First-principles data

Within r²SCAN, the (100) surface of NbRuAu (Cmcm) (7.6 Å film) is found to have a surface energy per unit area of 2.2 J m⁻².